Simulation summary

Task: estimate the PBEsol result for Si: the Si(001) surface with 2 Cl and 2 H added, structure ba6a09.
Answer: total energy change from the initial state 0.00 eV